compound & space group & system & method & remark & result \\
\hline
Al(CH3) on γ-TiAl(110), Al-terminated, precovered with C (11.0 nm⁻²) & - & 1.37 nm² cell & optB88-vdW//rev-vdW-DF2 & the same calculation in rev-vdW-DF2 missed its lab check on clean surfaces; the surface itself rearranges; the layer rearranges into a lower form than its reference; may include a further rebuilding of the surface & formation energy relative to Al(s), CH4(g) and H2(g) -0.95 eV; adsorption energy penalty vs. the clean surface (positive = weaker binding) -0.60 eV \\
HfZrO4 & P-1 & Rh(Hf) center, an ordered alloy & DD-RSH-CAM & - & full width at half maximum of the emission band at 300 K for electron capture at charge 0 0.64 eV \\
Al8SbAs7 & F-43m & F on Sb's site, an ordered alloy & HSE & a further charge may be stable & most positive stable charge state 2 e; lowest stable charge state 0.00 e \\
(101) face of α-cristobalite (SiO2) bearing 4.9 single silanols (≡Si–OH) per square nanometre & - & reaction O-Sc(C5H5)2* + H2O → O-Sc(C5H5)(OH)* + CpH (co-reactant's ligand exchange; following O-H* + ScCp3 → O-Sc(C5H5)2* + CpH; the grafted Sc is bonded to one O and one OH of the surface), 1.63 nm² cell & r²SCAN+rVV10 & - & Sc-C distance at the transition state (a bond that the reaction breaks, longest of 5) 2.96 Å; lower bound on the imaginary frequency of the transition state 763 cm⁻¹ \\
GaP & - & Sn(P) center, charge +1, spin 1, about C3v symmetry, nucleus: Ga with 4 P at 2.35 to 2.38 Å, 5.98 Å from the atom with the most spin, mean of 6 alike & r²SCAN on HSE06 geometries & the ground state is unsure & spin-up minus spin-down electron count in the atom's Voronoi cell 0.016 electrons \\
gaseous Ti(NHMe)(NMe2)3 & - & name: tris(dimethylamido)(methylamido)titanium & ωB97M-V//ωB97X-D3(BJ) & - & nitrogen 2p content of the orbital vacated by vertical electron removal 71 %; hydrogen 1s content of the orbital vacated by vertical electron removal 16 %; titanium 3d content of the orbital vacated by vertical electron removal 8 %; RMS radius of the orbital vacated by vertical ionization 1.8 Å \\
second intermediate in the aqueous cleavage of the Si-N bond of Si(NH2)3-NHBH2 (a cluster model of SiBN) by water (helped by H3PO4) & - & 3 further explicit waters, etchant at 1 mol/L, associative path; at this point: adduct & B3LYP-D4/C-PCM & - & interatomic distance r(Si-N) for the bond to the departing group 1.762 Å; Si–O distance to the incoming group 1.652 Å; entering group–reaction centre–leaving group bond angle 117 ° \\
amorphous InGaZnO4 cooled from the melt at 3 K/ps & - & Ga atom (bonded to 4 O; 3.39 Å from the defect) at an O vacancy with one H 3.7 Å away (charge -1; as H on metal; the missing O was bonded to 1 In, 1 Ga and 2 Zn; the metals nearest to the vacant site are Ga at 1.2 Å, Ga at 1.7 Å, Ga at 2.8 Å, Zn at 3.0 Å and In at 3.3 Å) & HSE06 on r²SCAN geometries & such values missed their lab check; a learned potential made the glass; it may ionize in a larger cell; metals trap two of the electrons, and in HSE06 such forms are almost never as stable as charge +1 & ⁷¹Ga quadrupolar coupling constant C_Q -11.2 MHz \\
gaseous BCl2(iPr-amd) & - & name: dichloro(N,N'-diisopropylacetamidinato)borane & binary-encounter-Bethe (BEB) theory on G0W0 levels//ωB97X-D3(BJ) & not checked against measurements & ⟨σ_ion v⟩ for Maxwellian electrons at kT_e = 2 eV 8.1e-16 m³/s; ⟨σ_ion v⟩ for Maxwellian electrons at kT_e = 3 eV 6.8e-15 m³/s; ⟨σ_ion v⟩ for Maxwellian electrons at kT_e = 5 eV 4.6e-14 m³/s; ⟨σ_ion v⟩ for Maxwellian electrons at kT_e = 10 eV 2.4e-13 m³/s \\
hafnon (HfSiO4) & - & Sc(Hf) center, charge +1, spin 1, about C1 symmetry, nucleus: Hf with 8 O at 2.06 to 2.28 Å, 4.07 Å from the atom with the most spin & HSE & a lower, rearranged state exists; the isotropic part lacks core polarization & principal component of A(¹⁷⁷Hf) with the smallest absolute value -8.39 MHz; intermediate-magnitude principal value of the ¹⁷⁷Hf hyperfine tensor -8.83 MHz; ¹⁷⁷Hf HFC principal value A_ii (greatest in magnitude) -9.59 MHz \\
substrate-free ZrO2 film 6 cation layers thick, cut parallel to the (-111) plane of the monoclinic P21/c crystal & - & with 2 H2O taken up on each face, doped with 1 Si for Zr per 44 Å² cell, dopants in the outermost cation layer & r²SCAN+rVV10 & not checked against measurements; includes a lasting rearrangement of the host; sensitive to the arrangement of H; the k-mesh can miss a band edge & ionisation potential of the dopant-side surface 7.38 eV; ionization energy I of the face farther from the dopants 6.62 eV; EA (surface nearest the dopants) 3.14 eV; EA (far face) 2.38 eV; calculated E_g (counting any surface states) 4.24 eV \\
the gas-phase dissociative electron attachment e⁻ + YCl2(NHtBu) → YCl2⁻ + NHtBu & - & - & ωB97M-V//ωB97X-D3(BJ) & not checked against measurements & thermodynamic threshold energy at 0 K 2.56 eV \\
clean (10-10) facet of AlN & - & ordered monolayer of the phosphonic acid C4H11O3P (R-PO(OH)2 → RPO3H* + H*, R = butyl, H* on a surface anion), 2.59 molecules per nm², 2 per cell & BEEF-vdW on rev-vdW-DF2 geometries & not checked against measurements; protons moved, so the layer isn't quite the equation's product & energy change per molecule on reaction of the gas with the uncoated surface (negative if energy is released) -6.32 eV \\
Mg at the (210)[001] Σ5 STGB of bcc W & - & 1.11 solute atoms per nm² & GGA-PBEsol & the same calculation in r2SCAN missed its lab check & segregation energy at the most stable site, relative to the most stable site in bulk W (negative = bound) -0.73 eV \\
Ru(C6H6)(tmm) adsorbed on Ru(0001) precovered with 10.1 H per nm² & - & 1.59 nm² cell, tmm: trimethylenemethane & RPBE//rev-vdW-DF2 & the same calculation in rev-vdW-DF2 missed its lab check on clean surfaces; the search may have missed a lower arrangement of the layer & energy of adsorption (negative = exothermic) 0.50 eV; adsorption energy penalty vs. the clean surface (positive = weaker binding) 0.31 eV \\
amorphous indium-gallium oxide (2:1 In:Ga) & - & In atom (bonded to 5 O; 3.17 Å from the defect) at an O vacancy (charge 0; the missing O was bonded to 2 In and 1 Ga; nearest metals Ga at 1.5 Å, In at 1.9 Å, In at 2.4 Å, In at 3.2 Å and Ga at 3.3 Å) & r²SCAN & not checked against measurements; a learned potential made the glass; with the core hole its sign may differ & In 1s XPS binding energy shift (initial-state approximation) referenced to the mean of all In sites in the defect-free film 0.28 eV; initial-state chemical shift of the In 1s XPS binding energy from the same atom's defect-free value 0.02 eV \\
the aqueous cleavage of the Si-O bond of Si(OSiH3)2(OCH3)-OSiH3 (a cluster model of SiO2) by H3PO4 & - & 3 further explicit waters, etchant at 1 mol/L, a second alternative to the lowest path found, associative path & ωB97M-V/C-PCM//B3LYP-D4 & this method missed its lab check & free energy of activation ΔG_act (25 °C, max. rise from reactants or any prior minimum) 80.7 kJ/mol \\
dissociation of adsorbed Al(CH3)2Cl into adsorbed Al(CH3)Cl and CH3 on mixed Al/Ir-terminated IrAl(110) precovered with 3.9 aluminum atoms per nm² & - & 1.02 nm² cell & rev-vdW-DF2 & this method missed its lab check on clean surfaces' barriers; the saddle is mainly another motion than the bond's breaking; further bonds break past the saddle & apparent activation barrier, referenced to the gas-phase reactant -1.16 eV \\
N_O defect near the interface of SiO2 with the polar faces of Al0.25Ga0.75N & - & 5.5 Å into the amorphous SiO2 from interface 2, the N face, (000-1), of Al0.25Ga0.75N against SiO2, at a site bonded to 2 Si & HISS & one site in one model; not converged with the cell's size; an unsure charge correction; the same calculation in HSE06 missed its lab check & defect effective U parameter centered on charge state +2 1.05 eV \\
reaction AlCl* + H* → Al* + HCl* on Al-terminated D023-ZrAl3(110) & - & - & harmonic transition-state theory on r²SCAN+rVV10//rev-vdW-DF2 & the same calculation in rev-vdW-DF2 missed its lab check on barriers; only an estimate, as no saddle converged & log10 of the forward rate constant in s⁻¹ at 200 °C, per site at unit coverages -8.2; log10 of the forward rate constant in s⁻¹ at 300 °C, per site at unit coverages -4.3; log10 of the forward rate constant in s⁻¹ at 400 °C, per site at unit coverages -1.6; 300 °C reverse rate constant per site at unit coverages, log10(k/s⁻¹) 9.3 \\
wurtzite GaN & P63mc & Mn on Ga's site next to a vacancy of N, charge -1, spin 2, about C1 symmetry & r²SCAN on HSE06 geometries & may be spin-contaminated & total spin population on the Ga atoms -0.20 electrons; total spin population on the Mn atoms 4.12 electrons; total spin population on the N atoms 0.08 electrons \\
amorphous indium-zinc oxide (2:1 In:Zn) & - & O atom (bonded to 3 In and 1 Zn; 3.81 Å from the defect) at an O vacancy holding two H (charge 0; as two H on metals; the missing O was bonded to 4 In; nearest metals In at 1.7 Å, In at 2.4 Å, In at 2.4 Å, In at 2.8 Å and Zn at 3.7 Å) & HSE06 on r²SCAN geometries & such values missed their lab check; a learned potential made the glass; includes a lasting rearrangement of the glass & C_Q(¹⁷O) 2.21 MHz \\
amino-functionalized m-HfO2(001) with bridging NH2 at 3.8 per nm² and bridging OH at 3.8 per nm² & - & recoil ejection of Hf from the surface, kick along the outward normal to the Hf atom, which has 5 Hf-O and 1 Hf-N bonds to the surface and lies 2.15 Å below the highest atom, 1.06 nm² cell at 0 K, one trajectory after a recoil of 12.29 eV & r²SCAN molecular dynamics & may be off, as the trajectory didn't conserve energy well & polar emission angle of HfO(NH2)(OH) on clearing the surface 31 °; in-plane translational energy of HfO(NH2)(OH) on leaving the surface 0.19 eV; rovibrational kinetic energy of HfO(NH2)(OH) as it clears the surface 0.59 eV; kinetic energy of the substrate when the HfO(NH2)(OH) group clears the surface 2.03 eV; max atomic displacement (slab atoms, at the time of HfO(NH2)(OH) escape) 1.47 Å \\
parallel bilayer of MgBr2 in AbC CaB stacking & - & sites lettered from the bottom, anions in capitals & HSE06-D3(BJ) on r²SCAN+rVV10 geometries & not checked against measurements; sensitive to the layer spacing, which this method didn't relax & bilayer energy minus that of the AbC AbC stacking sequence 68.34 meV per unit cell \\
β-Ga2O3 & C2/m & C(O)–Fe(Ga) pair, charge +1, spin 2, on the Ga site with 6 O at a mean 2.00 Å and the O site with 3 Ga at a mean 1.87 Å, about Cs symmetry, nucleus: Ga with 4 O at 1.83 to 1.86 Å, 3.35 Å from the atom with the most spin, mean of 2 alike & r²SCAN on HSE06 geometries & may be spin-contaminated & ⁶⁹Ga quadrupolar coupling constant C_Q 16.6 MHz; spin-up minus spin-down electron count in the atom's Voronoi cell 0.007 electrons \\
chlorine transfer to the surface (Al(CH3)2Cl* → Al(CH3)2* + Cl*) on Al-terminated Al3Ta(110) with an initial Al adatom density of 17.2 nm⁻² & - & 1.4 nm² cell & optB88-vdW//rev-vdW-DF2 & this method puts whole depositions too far uphill & ΔE_r (each adsorbed species calculated separately) 0.11 eV \\
gaseous BH2Me & - & name: methylborane & binary-encounter-Bethe (BEB) theory on G0W0 levels//ωB97X-D3(BJ) & not checked against measurements & ⟨σ_ion v⟩ for Maxwellian electrons at kT_e = 2 eV 7.2e-17 m³/s; ⟨σ_ion v⟩ for Maxwellian electrons at kT_e = 3 eV 8.2e-16 m³/s; ⟨σ_ion v⟩ for Maxwellian electrons at kT_e = 5 eV 6.7e-15 m³/s; ⟨σ_ion v⟩ for Maxwellian electrons at kT_e = 10 eV 3.9e-14 m³/s \\
cleavage of the In–P bond by HBr in water for the In(OH)2(H2O)-PH2 cluster model of InP & - & 3 further explicit waters, etchant at 1 mol/L, its parts already together, a path on which the metal first binds the new group & DLPNO-CCSD(T)/CBS//B3LYP-D4 plus ωB97M-V/SMD solvation & this method missed its lab check; the change with temperature is unreliable; the metal has fewer neighbors than in many solids, so may react far more easily than its film; the metal may hold too few waters; ωB97M-V's barriers on metals are below measured ones & log10 k (Eyring, per bond, k in s⁻¹, 80 °C, 1 M preassociated etchant) -1.2 \\
monoclinic ZrO2 & P2_1/c & Al(Zr)–C(O) pair, charge 0, spin 1/2, on the O site with 3 Zr at a mean 2.09 Å, about C1 symmetry, nucleus: Zr with 7 O at 2.06 to 2.29 Å and 1 C at 2.78 Å, 2.78 Å from the atom with the most spin & PBEsol on HSE06 geometries & this charge is never the stable one; the isotropic part lacks core polarization & anisotropic component (A∥ − A_iso)/2 of the ⁹¹Zr hyperfine tensor -2.87 MHz \\
C replacing Si at the Ti-terminated TiN(111)/C54 TiSi2(001) coincidence interface & - & one solute atom per 1.38 nm², matched at 7:19 surface cells, rotated by 4.2°, TiN strained by -3.1% and -3.6%, with a the shortest axis and c the longest & r²SCAN & not checked against measurements; an idealized interface, with no sites tried inside the TiN; may not be fully relaxed; the host has moments that may be an artifact; the interface was relaxed in a higher electronic state; the fracture surfaces are metastable; the conductor would break within itself first & free-surface segregation energy from its most stable form, off the lattice sites beside an empty Si site, in bulk TiSi2 (negative if bound) (solute on the TiN fracture surface) -2.42 eV \\
TiO2 glass & - & reaction Ti-O + HCl → Ti-Cl + H-O of one molecule with one Ti-O bond, at one 1.92 Å bond picked for a low transition state, with the attacked Ti bonded to 5 O, and the leaving O to 3 Ti at angles of 101° and 131° to the bond & r²SCAN on r²SCAN+rVV10 geometries & not checked against measurements; a learned potential made the glass; the search is unsure in glasses with a metal & energy of the pre-reaction complex relative to the gas-phase molecule and the bare glass 0.67 eV \\
amorphous indium-gallium oxide (1:1 In:Ga) & - & O atom (neighbours Ga at 1.91 Å (which has 5 O), In at 2.08 Å (5 O), In at 2.13 Å (5 O)), defect-free, quenched sample 5, 1 eV broadening, energy scale calibrated to ZnO's measured peak & r²SCAN with a full core hole & not checked against measurements; a learned potential made the glass & O K-edge σ_abs at peak 1 of 3 0.78 Mb; cross section at the 2nd of 3 maxima in the O K-edge NEXAFS 0.88 Mb; O K-edge XAS peak height (absolute cross section, 3rd of 3 peaks) 0.70 Mb \\